DFT results

At the r2SCAN level, LiInMo<sub>2</sub>O<sub>8</sub> (lithium indium double molybdate) (C2/c) shows a Li RMS displacement per axis at 0 K of 0.096 Å, an In RMS displacement per axis at 0 K of 0.033 Å, a Mo RMS displacement per axis at 0 K of 0.033 Å and an O RMS displacement per axis at 0 K of 0.057 Å.

At the r2SCAN level, Ir<sub>3</sub>Ge<sub>7</sub> (Im-3m) shows an Ir RMS displacement per axis at 0 K of 0.026 Å and a Ge RMS displacement per axis at 0 K of 0.038 Å.

At the r2SCAN level, MoSi2-type PdZr<sub>2</sub> shows a Zr RMS displacement per axis at 0 K of 0.037 Å and a Pd RMS displacement per axis at 0 K of 0.046 Å.

According to r2SCAN+U, CoLiF<sub>4</sub> (P2<sub>1</sub>/c) has a Li RMS displacement per axis at 0 K of 0.093 Å, a Co RMS displacement per axis at 0 K of 0.040 Å and a F RMS displacement per axis at 0 K of 0.063 Å.

At the r2SCAN level, SrLiBO<sub>3</sub> (P2<sub>1</sub>/c) shows a Li RMS displacement per axis at 0 K of 0.081 Å, a Sr RMS displacement per axis at 0 K of 0.040 Å, a B RMS displacement per axis at 0 K of 0.053 Å and an O RMS displacement per axis at 0 K of 0.060 Å.

According to r2SCAN, NaAuF<sub>4</sub> (sodium tetrafluoroaurate(III)) (I4/mcm) has a Na RMS displacement per axis at 0 K of 0.070 Å, an Au RMS displacement per axis at 0 K of 0.034 Å and a F RMS displacement per axis at 0 K of 0.067 Å.

At the r2SCAN+rVV10 level, laurionite-type barium hydroxide iodide shows a Ba RMS displacement per axis at 0 K of 0.044 Å, an O RMS displacement per axis at 0 K of 0.070 Å, a H RMS displacement per axis at 0 K of 0.166 Å and an I RMS displacement per axis at 0 K of 0.048 Å.

According to r2SCAN, HfSiO4 (I41/amd) has a Hf RMS displacement per axis at 0 K of 0.026 Å, a Si RMS displacement per axis at 0 K of 0.037 Å and an O RMS displacement per axis at 0 K of 0.053 Å.

According to r2SCAN+U, ZnMnC<sub>2</sub>O<sub>6</sub> (R-3) has a Zn RMS displacement per axis at 0 K of 0.043 Å, a Mn RMS displacement per axis at 0 K of 0.044 Å, a C RMS displacement per axis at 0 K of 0.050 Å and an O RMS displacement per axis at 0 K of 0.058 Å.

According to r2SCAN, W3Mo (P4/mmm) has a W RMS displacement per axis at 0 K of 0.025 Å and a Mo RMS displacement per axis at 0 K of 0.029 Å.

According to r2SCAN, Al<sub>2</sub>Au<sub>2</sub>Ce (P4/nmm) has a Ce RMS displacement per axis at 0 K of 0.037 Å, an Au RMS displacement per axis at 0 K of 0.035 Å and an Al RMS displacement per axis at 0 K of 0.053 Å.

According to r2SCAN, Pr3Si2O8Cl (C2/c) has a Pr RMS displacement per axis at 0 K of 0.033 Å, a Si RMS displacement per axis at 0 K of 0.040 Å, an O RMS displacement per axis at 0 K of 0.057 Å and a Cl RMS displacement per axis at 0 K of 0.068 Å.

According to r2SCAN, PdBa<sub>4</sub>O<sub>6</sub> (R-3c) has a Ba RMS displacement per axis at 0 K of 0.037 Å, a Pd RMS displacement per axis at 0 K of 0.031 Å and an O RMS displacement per axis at 0 K of 0.060 Å.

At the r2SCAN level, CuErPbSe<sub>3</sub> (Pnma) shows a Pb RMS displacement per axis at 0 K of 0.047 Å, an Er RMS displacement per axis at 0 K of 0.036 Å, a Cu RMS displacement per axis at 0 K of 0.054 Å and a Se RMS displacement per axis at 0 K of 0.043 Å.

At the r2SCAN level, GaBe<sub>2</sub>CuS<sub>4</sub> (I-42m) shows a Cu RMS displacement per axis at 0 K of 0.048 Å, a Be RMS displacement per axis at 0 K of 0.068 Å, a Ga RMS displacement per axis at 0 K of 0.041 Å and a S RMS displacement per axis at 0 K of 0.047 Å.

According to r2SCAN, AuIrS2 (R-3m) has an Au RMS displacement per axis at 0 K of 0.039 Å, an Ir RMS displacement per axis at 0 K of 0.026 Å and a S RMS displacement per axis at 0 K of 0.041 Å.

At the r2SCAN level, Zn2GeO4 (R-3) shows a Zn RMS displacement per axis at 0 K of 0.043 Å, a Ge RMS displacement per axis at 0 K of 0.037 Å and an O RMS displacement per axis at 0 K of 0.060 Å.

According to r2SCAN, TiCa<sub>2</sub>O<sub>4</sub> (Fddd) has a Ca RMS displacement per axis at 0 K of 0.048 Å, a Ti RMS displacement per axis at 0 K of 0.040 Å and an O RMS displacement per axis at 0 K of 0.061 Å.

According to r2SCAN+rVV10, LaAgSb2 (P4/nmm) has a La RMS displacement per axis at 0 K of 0.035 Å, an Ag RMS displacement per axis at 0 K of 0.045 Å and a Sb RMS displacement per axis at 0 K of 0.039 Å.

At the r2SCAN level, elpasolite AlNaRb<sub>2</sub>F<sub>6</sub> shows a Rb RMS displacement per axis at 0 K of 0.047 Å, a Na RMS displacement per axis at 0 K of 0.063 Å, an Al RMS displacement per axis at 0 K of 0.046 Å and a F RMS displacement per axis at 0 K of 0.064 Å.

According to r2SCAN+rVV10, AlGa<sub>2</sub>BiSe<sub>6</sub> (C2/c) has a Bi RMS displacement per axis at 0 K of 0.040 Å, a Ga RMS displacement per axis at 0 K of 0.048 Å, an Al RMS displacement per axis at 0 K of 0.055 Å and a Se RMS displacement per axis at 0 K of 0.048 Å.

According to r2SCAN+rVV10, Mn2TaS6 (C2/m) has a Mn RMS displacement per axis at 0 K of 0.045 Å, a Ta RMS displacement per axis at 0 K of 0.038 Å and a S RMS displacement per axis at 0 K of 0.051 Å.

According to r2SCAN, CaNaAsO<sub>4</sub> (Pnma) has a Na RMS displacement per axis at 0 K of 0.066 Å, a Ca RMS displacement per axis at 0 K of 0.047 Å, an As RMS displacement per axis at 0 K of 0.037 Å and an O RMS displacement per axis at 0 K of 0.060 Å.

According to r2SCAN, β-Al<sub>2</sub>Ca<sub>3</sub>N<sub>4</sub> has a Ca RMS displacement per axis at 0 K of 0.048 Å, an Al RMS displacement per axis at 0 K of 0.043 Å and a N RMS displacement per axis at 0 K of 0.055 Å.

At the r2SCAN level, Na<sub>2</sub>HPO<sub>4</sub>·H<sub>2</sub>O (P-1) shows a Na RMS displacement per axis at 0 K of 0.068 Å, a H RMS displacement per axis at 0 K of 0.133 Å, a P RMS displacement per axis at 0 K of 0.046 Å and an O RMS displacement per axis at 0 K of 0.067 Å.

According to r2SCAN, SnMnAg<sub>2</sub>S<sub>4</sub> (I-4) has an Ag RMS displacement per axis at 0 K of 0.058 Å, a Mn RMS displacement per axis at 0 K of 0.053 Å, a Sn RMS displacement per axis at 0 K of 0.041 Å and a S RMS displacement per axis at 0 K of 0.056 Å.

According to r2SCAN, Ni<sub>9</sub>Ti<sub>2</sub>Zr (R-3m) has a Zr RMS displacement per axis at 0 K of 0.033 Å, a Ti RMS displacement per axis at 0 K of 0.042 Å and a Ni RMS displacement per axis at 0 K of 0.039 Å.

At the r2SCAN+U level, BaEr$_2$NiO$_5$ (Immm, orthorhombic) shows a Ba RMS displacement per axis at 0 K of 0.038 Å, an Er RMS displacement per axis at 0 K of 0.029 Å, a Ni RMS displacement per axis at 0 K of 0.040 Å and an O RMS displacement per axis at 0 K of 0.058 Å.

According to r2SCAN+rVV10, WO<sub>2</sub>F<sub>2</sub> (tungsten dioxydifluoride) (Cmcm) has a W RMS displacement per axis at 0 K of 0.028 Å, an O RMS displacement per axis at 0 K of 0.059 Å and a F RMS displacement per axis at 0 K of 0.062 Å.

At the r2SCAN level, β-trisilicon tetranitride shows a Si RMS displacement per axis at 0 K of 0.038 Å and a N RMS displacement per axis at 0 K of 0.048 Å.

According to r2SCAN, ordered Sr<sub>0.75</sub>Ca<sub>0.25</sub>O (Cmmm) has a Sr RMS displacement per axis at 0 K of 0.038 Å, a Ca RMS displacement per axis at 0 K of 0.049 Å and an O RMS displacement per axis at 0 K of 0.061 Å.

According to r2SCAN+U, ZnAlVO4 (Imma) has a Zn RMS displacement per axis at 0 K of 0.039 Å, an Al RMS displacement per axis at 0 K of 0.043 Å, a V RMS displacement per axis at 0 K of 0.037 Å and an O RMS displacement per axis at 0 K of 0.050 Å.